With HSE06-D3(BJ)//r²SCAN+rVV10, we obtain for the reaction Hf(NMe2)4 → HfC8H24N4(H)* (in which the surface's O-H bond parts, with what it took from the surface in brackets; Hf(NMe2)4 = tetrakis(dimethylamido)hafnium) at a full inhibitor layer of 1,2,4-triazole (bound by triazole + OH* → C2H2N3* + H2O; 4.2 per nm²) on amorphous HfO2 with 6.7 OH per nm² (1.19 nm² cell) (remark: not checked against measurements; one patch of a glass that a learned potential made) an apparent activation energy relative to the separated reactants of -0.67 eV, an activation barrier relative to the adsorbed state of 0.64 eV, an inhibitor-induced shift in transition-state energy (inhibited minus uninhibited surface, each at its best site) of 1.80 eV and an energy change of reaction from isolated reactants to adsorbed products of -1.99 eV.
Calculations on the gas-phase reaction BaCl2 → BaCl + Cl with a collision-limit estimate on r²SCAN-D4//PBE0-D3(BJ) (remark: not checked against measurements) yield a log10(k∞,max/s⁻¹) at 200 °C of -38.7, a log10(k∞,max/s⁻¹) at 300 °C of -29.2 and a log10(k∞,max/s⁻¹) at 400 °C of -22.5.
Calculations on Sn at the (10-12)[1-210] symmetric tilt grain boundary in hcp Ru (substituting for Ru 2.9 Å from the boundary plane, one solute atom per 0.69 nm²) with r²SCAN (remark: this method missed its lab check) yield an energy change on moving the solute from a substitutional site in bulk Ru to the segregation site of -0.23 eV.
Calculations on Br-atom loss on electron ionization of gaseous TaCl4Br (products: TaCl4⁺ + Br + 2 e⁻) with r²SCAN-D4//ωB97X-D3(BJ) (remark: not checked against measurements) yield a thermochemical threshold at 0 K of 10.13 eV.
With HSE, we obtain for amorphous indium zinc oxide (In:Zn = 1:1) with self-trapped holes forming a peroxide defect of charge +2 (on atoms within a few Å of an O site at the top of the valence band, originally bonded to Zn at 1.90 Å, Zn at 1.92 Å, In at 2.13 Å, Fermi level at the conduction band minimum, against the perfect film) (remark: a learned potential made the glass; not checked against measurements, and a related check on crystals missed; one site in one model; includes a lasting rearrangement of the glass) a defect formation energy, q = +2 of 2.46 eV.
With DD-PBE0, we obtain for oxygen interstitial defect in amorphous In-Ga-Zn oxide of metal composition In:Ga:Zn = 1:1:2 (at a site where it rests at charge 0 as a peroxide ion, with O bonded to Ga at 1.96 Å, Zn at 2.06 Å, and O bonded to Ga at 1.88 Å, Zn at 1.93 Å) (remark: a learned potential made the glass; not checked against measurements, and a related check on crystals missed; one site in one model) a (0/2-) level's depth below the conduction band minimum of 1.82 eV and a (0/2-) level relative to the valence band maximum of 1.59 eV.
With PBEsol ΔSCF on r²SCAN+rVV10 geometries, we obtain for a Si atom (bonded to 3 H, and to 2 Ni of the surface; one of 2 alike) of intact adsorbed Si2H6 on clean NiSi(010) (Pnma setting, b the shortest axis) (coverage 0.89 per nm²) (remark: its lab check passed, but had no case like this; the thin slab distorts; the surface is metastable, as it has a lower form; at best metastable, as a reacted form is lower) a Si 2p3/2 core-level binding energy relative to EF (calibrated against one experimental peak) of 99.93 eV and a Si 2p3/2 relative binding energy (substrate line set to zero) of 0.17 eV.
With r²SCAN + a Boltzmann size-effect model, we obtain for ZrGa2-type Al2Ti ((010) top surface, current along [100], single crystal with fully diffuse surfaces, with the a axis shorter than b) (remark: not checked against measurements; its bulk resistivity comes from a calculation that missed its lab check) a film resistivity ρ at t = 5 nm, T = 295 K of 28.6 μΩ cm, a film resistivity ρ at t = 10 nm, T = 295 K of 20.7 μΩ cm and a film resistivity ρ at t = 20 nm, T = 295 K of 16.3 μΩ cm.
Calculations on an O atom (neighbours Zn at 2.06 Å (which has 4 O), In at 2.11 Å (5 O), In at 2.15 Å (5 O), In at 2.24 Å (6 O); 2.32 Å from the defect) at an O vacancy (charge +2; the missing O was bonded to 2 In, 1 Ga and 1 Zn; nearest metals In at 2.3 Å, In at 2.3 Å, Zn at 2.5 Å, Ga at 2.9 Å and Ga at 3.2 Å) in amorphous InGaZnO4 (a-InGaZnO4) with r²SCAN ΔSCF (remark: not checked against measurements; a learned potential made the glass; without the cell's charged background, about 0.2 eV higher per unit of positive charge) yield an O 1s core-level binding energy shift relative to the O average in the defect-free film of 0.81 eV.
Calculations on Pd5AlI2 [I4/mmm] (r2SCAN structure) with HSE06 + Boltzmann transport with a constant mean free path (remark: the same calculation in r2SCAN missed its lab check; without dispersion, so weakly bound layers or chains may lie too far apart; so anisotropic that a polycrystal's value can lie far from the mean) yield a 295 K ordinary Hall coeff. (low field, B along a, − for electrons, + for holes) of -2.75 ×10⁻¹⁰ m³/C, an ordinary part of the weak-field Hall coefficient at 295 K for H//c (RH < 0 if electron-like) of -1.91 ×10⁻¹⁰ m³/C and an orientation-averaged normal Hall coefficient at 295 K (low field, negative for n-type conduction) of -2.47 ×10⁻¹⁰ m³/C.
With HSE06+rVV10 on r²SCAN+rVV10 geometries, we obtain for Zn single atom + 2 V_Se2 (adjacent columns) in free-standing 1H-WSe2 monolayer (where it lands, in a periodic sheet of 77 atoms) an ε_HOMO relative to E_vac on the atom's side of -5.48 eV and an energy of the lowest unoccupied state referenced to the atom-side vacuum level of -4.38 eV.
With vdW-DF2, we obtain for CF2 adsorbed on bare RuAl(110) (coverage 1.00 per nm², intact) (remark: at best metastable, as a reacted form is lower in r2SCAN+rVV10) a shortest interfacial C-Ru bond, adsorbate C to substrate Ru of 2.09 angstrom.
Calculations on randomly placed interstitial C atoms in Mo [Im-3m] (6.0 per 100 lattice sites) with GGA-PBEsol yield a DOS at EF of 0.67 states/(eV atom).
Calculations on HfCl4 adsorbed on a full inhibitor layer of aniline (bound by aniline + OH* → C6H6N* + H2O; 4.2 per nm²) on Cu2O(100) surface bearing 5.6 bridging OH groups per nm², representing the native oxide of copper (1.43 nm² cell, gas at 10 Pa) with transition-state theory on r²SCAN+rVV10 (remark: not checked against measurements; the adsorbed precursor has a lower state, perhaps behind a barrier; with estimated vibrations) yield a log10 of the equilibrium fractional coverage of the molecular (non-dissociated) precursor state at 250 °C, ignoring its reactions of -8.6.
With HISS, we obtain for interstitial O in amorphous Ga2O3 (at a site where it rests at charge 0 as a peroxide ion, with O bonded to Ga at 1.92 Å, Ga at 2.08 Å, and O bonded to Ga at 1.89 Å, Ga at 2.10 Å) (remark: a learned potential made the glass; not checked against measurements, and a related check on crystals missed; one site in one model; includes a lasting rearrangement of the glass) a (0/2-) level's depth below the conduction band minimum of 2.10 eV and a (0/2-) level relative to the valence band maximum of 2.63 eV.
With GGA-PBEsol, we obtain for Ce-doped polar orthorhombic Hf0.5Zr0.5O2 (Pca2₁) with Ce on 6.25% of cation sites (stress-free, one quasi-random Hf15Zr15Ce2O64 cell) a lattice parameter a of 5.260 angstrom, a lattice constant b of 5.061 angstrom and a unit-cell parameter c of 5.084 angstrom.
With r²SCAN+rVV10, we obtain for the etch step (*Si)SiH2Cl + HF(g) + H2O(g) → *SiH + H2O(g) + SiH2ClF(g) (HF breaking the last Si-Si back bond, with H2O as the proton's relay) on Si(111), with one H on each top Si atom (1.15 nm² cell) (remark: its k-points omit Γ, so the gap may be too wide) an energy of the highest occupied state of the initial slab, referenced to vacuum of -5.23 eV, a slab LUMO energy vs. vacuum before the reaction step of -3.80 eV, a highest occupied energy level of the slab relative to vacuum after the reaction step and removal of any gaseous product of -5.05 eV and a vacuum-referenced energy of the slab's lowest unoccupied state after reaction and desorption of any volatile product of -3.62 eV.
Calculations on a C atom (in C6H18HfN3; bonded to 3 H and N; one of 6 alike) of the adsorbed product of the step O-H* + Hf(NMe2)4 → O-Hf(NMe2)3* + HNMe2 on hydroxylated bixbyite In2O3(111), with 3.4 bridging OH per nm² (coverage 0.56 per nm²) with r²SCAN ΔSCF on r²SCAN+rVV10 geometries (remark: not checked against measurements; the product may have lower forms) yield a C 1s XPS chemical shift vs. C bonded to 3 H and one N in gaseous tetrakis(dimethylamido)hafnium of -1.42 eV, an initial-state contribution to the C 1s core-level shift relative to C bonded to 3 H and N in gas-phase Hf(NMe2)4 of -0.52 eV and a final-state contribution to the C 1s binding energy shift relative to C bonded to 3 H and N in gas-phase Hf(NMe2)4 of -0.90 eV.
Calculations on an aluminum–fluorine defect pair (Al_Si–F_O) in alpha-quartz silicon(IV) oxide (charge +1, spin 1/2, about C1 symmetry, nucleus: Si with 4 O at 1.59 to 1.65 Å, 1.65 Å from the atom with the most spin) with r²SCAN on HSE06 geometries (remark: HSE06, which gave the structure, may spread the hole too far) yield a Voronoi spin population of the atom of -0.010 electrons.
Calculations on tetragonal (P4mm) BaTiO3(001) sandwiched between RuO2-terminated SrRuO3(001) electrodes under short-circuit conditions (17 cation planes thick, ending in BaO, cubic perovskite SrRuO3 strained to fit the film, abrupt single-domain model, with Sr in place of all the outermost cations at its top interface, polarized toward the top interface, planes counted from the interface that the polarization points away from) with r²SCAN+rVV10 (remark: not checked against measurements) yield a layer-resolved out-of-plane cation–anion polar shift (cation layer 1) of 0.03 angstrom, a layer-resolved out-of-plane cation–anion polar shift (cation layer 2) of 0.08 angstrom, a layer-resolved out-of-plane cation–anion polar shift (cation layer 3) of 0.07 angstrom, a layer-resolved out-of-plane cation–anion polar shift (cation layer 4) of 0.08 angstrom, a layer-resolved out-of-plane cation–anion polar shift (cation layer 5) of 0.07 angstrom and a layer-resolved out-of-plane cation–anion polar shift (cation layer 6) of 0.09 angstrom.
Calculations on the gas-phase dissociation WOCl4(OMe2) → WCl4(OMe2) + O with PBE0-D3(BJ)//ωB97X-D3(BJ) (remark: not checked against measurements) yield a bond dissociation energy at 0 K of 5.81 eV.
With r²SCAN+rVV10, we obtain for the reaction [C2H3O2]* + MoOCl4 → Cl* + [C2H3O2]MoOCl3* at a full inhibitor layer of acetic acid (bound by AcOH + OH* → C2H3O2* + H2O; 5.4 per nm²), less one molecule per cell, on amorphous Al2O3 with 7.2 OH per nm² (1.11 nm² cell) (remark: not checked against measurements; one patch of a glass that a learned potential made; the reference layer relaxed to a lower form; the slab has a lower form) an apparent activation energy relative to the separated reactants of 1.14 eV, an activation barrier relative to the adsorbed state of 2.04 eV and an energy change of reaction from isolated reactants to adsorbed products of 0.07 eV.
With r²SCAN, we obtain for Sr-doped, O-deficient tetragonal ZrO2 (P42/nmc) with Sr on 9.38% of cation sites and compensating vacancies on 4.69% of O sites (stress-free, one quasi-random Zr29Sr3O61 cell) (remark: the same calculation in r2SCAN+rVV10 missed its lab check; the tetragonal cell is distorted, and is tetragonal only on average; nearer to cubic than to tetragonal) a relative energy (polar Pca2_1 phase = 0) of -69.5 meV per formula unit.
With RPBE//rev-vdW-DF2, we obtain for NiCl2 on Al/Ni-terminated NiAl(110) (remark: the same calculation in rev-vdW-DF2 missed its lab check on binding energies) a ΔG_ads (harmonic approximation, 200 °C, 10 Pa) of -0.73 eV, a ΔG_ads (harmonic approximation, 300 °C, 10 Pa) of -0.48 eV and a ΔG_ads (harmonic approximation, 400 °C, 10 Pa) of -0.23 eV.